When CH3N(C)CHCNC on the (0001) surface of cobalt is calculated with rev-vdW-DF2, the d(C_ads–Co_surf), shortest is 1.80 Å, the largest C-N bond length inside the adsorbate is 1.46 Å and the internal C-C bond length of the adsorbate is 1.39 Å.

We ran rev-vdW-DF2 on CCHCC adsorbed on Al/Co-terminated CoAl(110) and found that its d(C_ads–Co_surf), shortest is 1.79 Å, its d(C_ads–Al_surf), shortest is 2.21 Å, its maximum C-C bond length within the adsorbate is 1.40 Å and its d(C–H) in the adsorbate is 1.09 Å.